Relaxed structures from a DFT study of N on As's site at the B core of the 30° Shockley partial in BAs (F-43m)

They can include metastable forms and reference structures, such as a clean host or a free molecule. Learned potentials proposed many of the starting structures, and made any amorphous part.

The defect in the dipole's cell (As287B288N), relaxed in r2SCAN:
576
Lattice="18.0959 -16.6167 0.8433 17.1672 16.6167 -0.6945 0 0 13.5337" pbc="T T T"
As 10.551 7.963 -0.264
B 12.528 8.641 -0.168
B 24.259 8.635 -0.212
B 14.581 3.107 -0.055
As 14.529 5.179 -0.112
As 20.401 5.174 -0.09
B 16.486 5.865 -0.09
B 22.34 5.87 -0.134
As 16.466 7.937 -0.104
As 22.32 7.932 -0.147
B 18.422 8.622 -0.1
As 12.543 10.725 -0.148
As 18.425 10.694 -0.077
B 14.522 11.399 -0.086
B 20.378 11.379 -0.097
As 18.514 2.411 -0.015
B 20.449 3.106 -0.039
As 14.568 13.474 -0.02
As 20.401 13.451 -0.042
B 16.543 14.166 0.006
As 16.669 -0.352 0.09
As 22.626 -0.348 0.123
B 12.802 0.335 0.079
B 18.6 0.34 0.073
B 22.648 -2.405 0.23
As 10.908 -0.385 0.153
B 10.941 -2.47 0.257
B 24.659 0.286 0.302
As 24.711 -5.83 0.384
B 9.052 -5.303 0.401
As 9.053 -3.282 0.397
As 26.662 -2.909 0.443
As 7.09 -5.939 0.498
B 26.658 -5.066 0.5
B 5.175 -2.475 0.607
As 5.224 -0.372 0.741
B 28.706 -2.372 0.761
B 3.34 0.352 0.827
As 34.763 -0.356 0.971
B 32.843 0.351 1.015
As 3.544 2.437 1.006
As 28.754 -0.308 1.13
B 5.55 3.115 1.082
As 5.594 5.196 1.157
B 29.081 3.137 1.293
As 29.118 5.204 1.32
B 7.58 5.863 1.32
B 25.251 5.911 1.442
B 9.562 8.679 1.39
As 9.649 2.369 1.5
As 27.127 2.454 1.477
As 11.564 5.177 1.496
As 23.323 5.191 1.544
As 13.516 7.949 1.54
As 25.24 7.957 1.45
B 11.609 3.096 1.566
B 23.364 3.13 1.59
As 17.472 5.173 1.612
B 13.53 5.87 1.559
B 19.42 5.862 1.601
As 19.398 7.929 1.588
B 15.483 8.631 1.583
B 21.345 8.616 1.558
As 15.493 10.706 1.607
As 21.343 10.679 1.576
B 17.458 11.392 1.625
As 8.094 -0.563 1.748
B 21.53 0.341 1.737
As 15.579 2.413 1.664
As 21.441 2.415 1.65
B 17.524 3.103 1.663
As 17.496 13.466 1.685
B 19.455 14.16 1.677
B 17.746 -13.472 1.843
As 13.752 -0.36 1.806
As 19.601 -0.351 1.766
N 25.389 -0.279 1.828
B 9.905 0.315 1.811
B 15.683 0.342 1.773
As 15.786 -14.175 1.851
As 17.796 -11.399 1.906
B 19.762 -10.705 1.924
As 19.785 -8.625 1.95
B 15.86 -7.95 1.945
As 15.848 -5.88 1.934
B 17.795 -5.186 1.924
As 17.752 -3.115 1.875
B 13.84 -2.432 1.888
B 19.695 -2.422 1.873
B 13.899 -10.715 1.956
As 13.912 -8.647 1.975
B 21.755 -7.927 1.993
As 21.755 -5.837 1.976
B 11.946 -5.211 1.991
B 23.734 -5.114 2.038
As 11.915 -3.143 1.951
As 23.687 -3.001 1.958
B 25.565 -1.965 1.955
As 25.694 -8.65 2.14
B 10.023 -7.983 2.077
As 10.016 -5.933 2.085
B 8.069 -2.57 2.079
As 27.671 -5.83 2.208
B 6.119 -5.256 2.214
B 26.851 0.424 2.157
As 6.129 -3.203 2.25
B 29.661 -5.184 2.374
As 29.697 -3.107 2.445
B 6.345 0.318 2.41
B 31.698 -2.439 2.519
As 2.379 -0.361 2.501
B 0.459 0.35 2.547
As 31.856 -0.351 2.677
B 29.959 0.353 2.743
As 6.554 2.388 2.767
As 30.066 2.445 2.922
B 28.164 5.915 3.032
B 24.516 0.25 3.144
B 8.577 3.033 3.094
B 26.206 3.279 3.121
As 8.578 5.145 3.058
As 26.209 5.281 3.126
As 10.551 7.964 3.117
As 24.357 2.403 3.235
B 10.553 5.862 3.151
B 22.348 5.866 3.246
As 22.324 7.93 3.238
B 12.527 8.644 3.217
B 24.267 8.623 3.172
As 12.54 10.729 3.237
As 12.621 2.405 3.307
B 14.576 3.104 3.331
B 20.457 3.103 3.337
As 14.526 5.178 3.272
As 20.407 5.172 3.292
B 16.484 5.864 3.294
As 16.465 7.937 3.279
B 18.422 8.623 3.284
As 18.428 10.696 3.305
B 14.518 11.403 3.3
B 20.383 11.382 3.286
As 20.416 13.456 3.338
As 22.541 -0.345 3.411
B 18.621 0.341 3.449
As 18.52 2.411 3.365
As 14.558 13.479 3.368
B 16.533 14.168 3.392
As 18.698 -14.175 3.523
B 20.675 -13.475 3.548
As 16.687 -0.351 3.471
B 12.744 0.335 3.484
B 14.837 -13.469 3.568
As 14.873 -11.402 3.626
As 20.732 -11.4 3.616
B 16.825 -10.708 3.607
As 16.84 -8.637 3.632
B 18.795 -7.944 3.637
As 18.786 -5.873 3.624
B 14.869 -5.191 3.626
B 20.74 -5.179 3.647
As 14.829 -3.121 3.581
As 20.695 -3.111 3.59
B 10.927 -2.458 3.644
B 16.764 -2.423 3.555
B 22.636 -2.403 3.609
As 10.811 -0.392 3.558
B 22.71 -10.715 3.678
As 11.003 -8.657 3.742
As 22.736 -8.628 3.7
B 12.942 -7.954 3.679
As 12.931 -5.892 3.67
B 24.709 -7.934 3.794
As 24.719 -5.829 3.76
B 9.028 -5.24 3.79
B 26.681 -5.089 3.834
As 9.015 -3.172 3.79
As 26.699 -2.949 3.775
As 7.09 -5.936 3.882
B 5.205 -2.479 3.988
B 27.145 0.513 3.969
B 28.733 -2.379 4.134
As 5.339 -0.391 4.099
B 3.41 0.343 4.18
As 34.73 -0.354 4.37
As 28.943 -0.312 4.391
B 32.799 0.352 4.416
As 3.557 2.43 4.381
B 5.556 3.109 4.454
As 5.598 5.193 4.534
B 29.117 3.178 4.639
As 27.194 2.485 4.697
As 29.136 5.227 4.692
B 7.582 5.863 4.7
B 9.562 8.681 4.77
As 9.623 2.359 4.89
As 11.558 5.171 4.881
As 23.333 5.165 4.92
B 13.528 5.865 4.943
B 25.255 5.903 4.851
As 13.515 7.945 4.923
As 25.24 7.953 4.852
B 21.344 8.613 4.941
As 25.501 -0.316 4.989
As 15.583 2.413 5.044
As 21.445 2.412 5.034
B 11.596 3.087 4.951
B 17.528 3.103 5.044
B 23.376 3.08 4.955
As 17.474 5.173 4.994
B 19.422 5.86 4.982
As 19.398 7.927 4.971
B 15.483 8.628 4.966
As 15.495 10.704 4.988
As 21.339 10.676 4.961
B 17.46 11.391 5.006
B 15.695 0.342 5.143
B 21.569 0.348 5.118
As 17.5 13.465 5.063
B 19.461 14.16 5.054
As 15.774 -14.175 5.24
B 17.738 -13.474 5.231
As 13.77 -0.359 5.171
As 19.623 -0.351 5.152
B 9.799 0.303 5.249
As 17.791 -11.402 5.29
B 13.91 -10.702 5.335
B 19.755 -10.709 5.308
As 19.778 -8.634 5.333
B 15.864 -7.945 5.329
As 15.851 -5.877 5.319
B 17.798 -5.183 5.308
As 11.919 -3.145 5.327
As 17.755 -3.112 5.26
As 23.683 -3.081 5.343
B 13.844 -2.432 5.266
B 19.7 -2.421 5.258
As 13.918 -8.639 5.358
B 10.023 -7.987 5.449
B 21.744 -7.943 5.376
As 10.018 -5.937 5.448
As 21.742 -5.864 5.357
B 11.948 -5.213 5.368
B 23.706 -5.161 5.417
B 25.652 -2.351 5.398
As 25.694 -8.649 5.521
B 8.043 -2.563 5.547
As 27.669 -5.824 5.587
B 6.114 -5.263 5.601
As 6.115 -3.212 5.65
B 29.656 -5.177 5.763
As 29.691 -3.093 5.842
B 31.686 -2.43 5.914
As 8.034 -0.558 5.912
As 2.407 -0.362 5.858
B 6.232 0.336 5.851
B 0.486 0.35 5.907
As 31.785 -0.339 6.098
B 29.829 0.389 6.18
As 6.527 2.4 6.162
As 30.021 2.465 6.313
As 8.572 5.147 6.443
B 28.172 5.903 6.415
B 8.567 3.039 6.481
B 26.269 3.098 6.505
As 26.244 5.186 6.505
B 10.551 5.862 6.534
As 10.551 7.963 6.499
B 22.348 5.853 6.623
As 22.324 7.921 6.616
B 12.528 8.641 6.597
B 24.261 8.63 6.553
As 12.544 10.725 6.617
B 24.502 0.371 6.737
As 12.632 2.407 6.687
As 18.52 2.41 6.748
As 24.351 2.425 6.656
B 14.583 3.107 6.713
B 20.457 3.101 6.721
As 14.529 5.179 6.655
As 20.406 5.169 6.674
B 16.487 5.865 6.677
As 16.466 7.937 6.663
B 18.422 8.621 6.667
As 18.425 10.694 6.689
B 14.522 11.401 6.679
B 20.378 11.378 6.671
As 14.569 13.476 6.745
As 20.401 13.451 6.725
As 22.564 -0.342 6.827
B 12.804 0.336 6.847
B 18.62 0.34 6.831
B 16.544 14.167 6.771
As 18.706 -14.176 6.9
B 20.682 -13.478 6.926
B 16.763 -2.423 6.939
As 10.909 -0.384 6.921
As 16.681 -0.352 6.854
B 14.817 -13.472 6.958
As 14.867 -11.401 7.011
As 20.733 -11.404 6.996
B 16.822 -10.709 6.992
As 16.839 -8.637 7.016
B 18.795 -7.945 7.02
As 18.787 -5.872 7.008
B 14.866 -5.19 7.01
B 20.743 -5.181 7.03
As 14.826 -3.12 6.965
As 20.705 -3.108 6.972
B 10.941 -2.471 7.024
B 22.659 -2.41 6.992
B 22.71 -10.723 7.06
As 10.998 -8.656 7.127
As 22.733 -8.637 7.083
B 12.94 -7.956 7.063
As 12.926 -5.891 7.055
As 24.71 -5.848 7.147
B 24.706 -7.946 7.18
B 9.052 -5.305 7.167
B 26.682 -5.123 7.242
As 9.054 -3.283 7.163
As 26.687 -3.015 7.195
As 7.091 -5.942 7.264
B 5.175 -2.475 7.374
B 28.707 -2.373 7.539
As 5.223 -0.372 7.507
B 3.337 0.352 7.591
As 34.765 -0.355 7.731
B 32.847 0.354 7.774
As 3.542 2.436 7.773
B 5.549 3.114 7.849
As 28.848 -0.295 7.917
As 5.593 5.194 7.924
B 29.11 3.183 8.061
As 29.137 5.231 8.089
B 7.579 5.861 8.088
B 25.255 5.903 8.209
As 25.241 7.953 8.216
B 9.565 8.669 8.159
As 9.648 2.369 8.267
As 27.18 2.514 8.256
B 11.608 3.098 8.333
As 11.563 5.18 8.264
As 23.328 5.181 8.31
B 13.53 5.87 8.326
As 13.515 7.948 8.307
B 15.483 8.631 8.35
B 21.349 8.607 8.323
As 21.344 10.674 8.341
As 15.583 2.412 8.431
As 21.443 2.415 8.419
B 17.53 3.101 8.429
B 23.367 3.115 8.358
As 17.476 5.171 8.378
B 19.425 5.858 8.367
As 19.4 7.926 8.354
As 15.493 10.706 8.374
B 17.457 11.392 8.391
B 19.455 14.161 8.443
As 8.093 -0.563 8.514
As 19.616 -0.35 8.537
As 25.402 -0.3 8.549
B 15.694 0.342 8.54
B 21.548 0.346 8.51
As 17.496 13.467 8.452
As 15.785 -14.173 8.617
B 17.745 -13.474 8.609
As 17.757 -3.113 8.643
B 19.703 -2.421 8.641
As 13.758 -0.359 8.572
B 9.905 0.316 8.578
As 17.794 -11.402 8.672
B 13.912 -10.699 8.724
B 19.758 -10.711 8.69
As 13.919 -8.637 8.742
As 19.778 -8.636 8.716
B 15.865 -7.944 8.712
As 15.852 -5.876 8.701
As 21.738 -5.869 8.743
B 17.799 -5.183 8.69
As 11.916 -3.143 8.717
As 23.67 -3.091 8.737
B 13.842 -2.431 8.654
B 10.024 -7.984 8.844
B 21.742 -7.947 8.76
B 11.947 -5.211 8.758
B 23.7 -5.17 8.805
B 8.069 -2.57 8.845
B 25.623 -2.358 8.798
As 25.693 -8.654 8.908
As 10.017 -5.934 8.851
As 27.677 -5.848 8.978
B 6.119 -5.258 8.979
As 6.129 -3.204 9.016
B 27.169 0.564 8.955
B 29.664 -5.191 9.142
As 29.706 -3.111 9.213
B 6.344 0.318 9.177
B 31.709 -2.44 9.289
As 2.378 -0.361 9.267
B 0.458 0.35 9.313
As 31.902 -0.355 9.455
B 30.029 0.35 9.531
As 6.553 2.388 9.534
As 30.079 2.452 9.692
As 8.577 5.146 9.826
B 28.169 5.92 9.803
B 8.577 3.034 9.861
B 26.21 3.283 9.91
As 26.209 5.286 9.9
B 10.552 5.865 9.922
As 10.549 7.968 9.891
B 24.268 8.621 9.938
As 14.527 5.177 10.038
B 22.352 5.855 10.02
As 16.466 7.937 10.045
As 22.326 7.923 10.006
B 12.527 8.642 9.985
B 18.423 8.622 10.049
As 12.54 10.726 10.006
As 12.622 2.405 10.074
As 18.525 2.411 10.136
As 24.334 2.45 10.063
B 14.578 3.104 10.097
B 20.462 3.101 10.111
As 20.41 5.169 10.062
B 16.485 5.864 10.06
As 18.428 10.695 10.071
B 14.518 11.401 10.069
B 20.384 11.381 10.051
As 14.563 13.476 10.138
As 20.416 13.455 10.104
As 16.697 -0.351 10.242
B 12.746 0.335 10.249
B 18.638 0.342 10.227
B 24.384 0.373 10.224
B 16.537 14.167 10.162
As 18.697 -14.176 10.29
B 14.845 -13.464 10.339
B 20.674 -13.476 10.315
As 14.831 -3.12 10.348
B 16.767 -2.422 10.322
As 10.812 -0.392 10.324
As 22.5 -0.337 10.251
As 14.878 -11.396 10.394
As 20.73 -11.402 10.383
B 16.828 -10.706 10.375
B 22.708 -10.72 10.447
As 16.842 -8.635 10.4
B 12.945 -7.951 10.447
B 18.796 -7.944 10.404
As 12.932 -5.89 10.438
As 18.785 -5.873 10.392
B 14.871 -5.189 10.393
B 20.74 -5.182 10.414
As 20.7 -3.111 10.36
B 10.927 -2.458 10.411
B 22.649 -2.406 10.386
As 11.005 -8.653 10.512
As 22.732 -8.635 10.468
As 24.712 -5.848 10.532
B 24.706 -7.944 10.565
As 7.09 -5.937 10.648
B 9.028 -5.241 10.557
B 26.687 -5.125 10.621
As 9.015 -3.173 10.556
As 26.703 -3.024 10.567
B 5.204 -2.479 10.754
B 27.239 0.56 10.782
B 28.737 -2.391 10.897
As 5.338 -0.391 10.866
B 3.409 0.343 10.948
As 34.742 -0.355 11.146
As 3.556 2.431 11.148
As 28.997 -0.321 11.172
B 32.818 0.35 11.196
B 5.556 3.109 11.222
As 5.598 5.193 11.303
B 29.132 3.19 11.413
As 27.213 2.512 11.489
As 29.144 5.235 11.463
B 7.582 5.863 11.47
As 11.558 5.171 11.649
B 25.251 5.911 11.624
As 25.239 7.958 11.62
B 9.558 8.689 11.553
As 9.623 2.359 11.657
B 11.596 3.087 11.718
As 23.33 5.173 11.717
B 13.528 5.865 11.71
As 13.516 7.945 11.69
As 19.397 7.928 11.737
B 15.484 8.628 11.733
B 21.344 8.614 11.707
As 21.339 10.676 11.727
As 15.583 2.413 11.811
As 21.443 2.414 11.819
B 17.527 3.103 11.811
B 23.371 3.091 11.771
As 17.474 5.173 11.761
B 19.421 5.86 11.75
As 15.496 10.703 11.756
B 17.46 11.39 11.773
As 17.501 13.464 11.832
B 19.462 14.159 11.822
As 13.769 -0.359 11.936
As 25.57 -0.282 11.894
B 15.694 0.342 11.91
B 21.567 0.35 11.94
As 15.779 -14.175 12.011
B 17.741 -13.473 12
As 17.754 -3.112 12.028
B 13.844 -2.431 12.032
B 19.699 -2.42 12.029
As 19.623 -0.35 11.954
B 9.799 0.303 12.015
As 17.792 -11.401 12.058
B 13.916 -10.696 12.104
B 19.757 -10.708 12.076
As 13.921 -8.635 12.126
As 19.779 -8.632 12.101
B 15.866 -7.943 12.097
B 21.745 -7.941 12.144
As 15.852 -5.875 12.087
As 21.742 -5.861 12.126
B 11.948 -5.212 12.136
B 17.799 -5.182 12.076
As 11.919 -3.144 12.093
As 23.686 -3.074 12.119
B 10.023 -7.985 12.218
As 10.018 -5.936 12.216
B 23.707 -5.156 12.186
B 25.658 -2.34 12.158
As 25.693 -8.649 12.293
B 8.043 -2.563 12.313
As 27.662 -5.811 12.378
B 6.114 -5.262 12.367
As 6.115 -3.212 12.416
B 29.656 -5.18 12.532
As 29.691 -3.101 12.608
As 2.41 -0.362 12.629
B 6.232 0.336 12.618
B 31.688 -2.434 12.682
As 8.034 -0.558 12.677
B 0.49 0.35 12.681
As 31.792 -0.345 12.877
As 6.528 2.4 12.929
B 29.833 0.369 12.96
As 30.021 2.449 13.083
B 8.567 3.038 13.249
As 8.573 5.147 13.211
B 28.17 5.904 13.183
B 26.265 3.121 13.281
As 26.239 5.197 13.275
B 10.551 5.862 13.303
As 12.631 2.406 13.453
As 24.375 2.39 13.482
As 18.709 -14.175 13.67
B 14.816 -13.476 13.728
B 20.684 -13.476 13.694
As 14.823 -3.121 13.732
As 20.7 -3.105 13.738
B 16.759 -2.423 13.706
As 14.866 -11.405 13.779
As 20.736 -11.401 13.764
B 16.822 -10.71 13.76
B 22.712 -10.719 13.829
As 16.84 -8.638 13.784
B 12.939 -7.956 13.83
B 18.796 -7.943 13.788
As 12.925 -5.892 13.822
As 18.788 -5.871 13.776
B 14.865 -5.19 13.778
B 20.745 -5.175 13.797
As 10.998 -8.656 13.895
As 22.736 -8.63 13.851
B 24.707 -7.935 13.951
